{"formula": "Ti2SeS", "sg": "Imm2", "case": "substitutional Nb on the Ti site (Nb_Ti), site fraction 1/16", "xc": "r2SCAN", "remark": "doubtful: it includes the strain energy of another functional's geometry", "substitution energy [eV]": 0.99}
{"formula": "Ta2WMoS8", "sg": "Pmm2", "case": "neutral S vacancy (next to 2 Mo and 1 Ta), 24-atom cell", "xc": "PBE+D3(BJ)", "remark": "doubtful", "D(E) averaged from about 0.4 eV below to about 0.4 eV above E_F [states/eV per atom]": 0.443}
{"formula": "Mg2AuCu3", "sg": "R-3m", "case": "neutral Cu-site vacancy (V_Cu), -0.75% equibiaxial strain in (0001) ∥ cubic {111}, supercell size: 24 atoms, pure elemental reservoirs", "xc": "PET-OMat-S (machine-learned potential)", "ΔE_f [eV]": 0.67}
{"formula": "GaAlNAs", "sg": "P3m1", "xc": "r2SCAN", "D(E) averaged from about 0.4 eV below to about 0.4 eV above E_F [states/eV per atom]": 0.055}
{"formula": "NbVC", "sg": "P3m1", "xc": "SevenNet-l3i5 (machine-learned potential)", "Voigt–Reuss–Hill shear modulus [GPa]": 69.48, "Young's modulus (Voigt–Reuss–Hill average) [GPa]": 187.9, "elastic constant C11 [GPa]": 295.0, "elastic constant C12 [GPa]": 145.5, "elastic constant C13 [GPa]": 172.3, "elastic constant C33 [GPa]": 353.0}
{"formula": "(100)-oriented SiO2 surface", "sg": "Pna2_1", "case": "12.7 Å slab", "xc": "PBE+D3(BJ)", "ionization potential [eV]": 6.90, "experiment": "SiO2 (amorphous): ionisation energy = 9.4 eV"}
{"formula": "(11-20)-oriented InGaMgO4 surface", "sg": "R3m", "case": "6.7 Å slab", "xc": "PBE0", "computed direct gap E_g,dir [eV]": 4.131}
{"formula": "BaSrO2", "sg": "R-3m", "case": "(11-20) surface, 5.7 Å film", "xc": "r2SCAN", "ionization potential [eV]": 2.68}